Calculated properties

PBEsol on HSE06 geometries gives interstitial Ru in 4H-SiC (space group P63mc) (4H polytype, charge +1, spin 1/2, about Cs symmetry) a net spin magnetization summed over all C sites of 0.23 electrons, a net spin magnetization summed over all Ru sites of 0.39 electrons and a net spin magnetization summed over all Si sites of 0.38 electrons.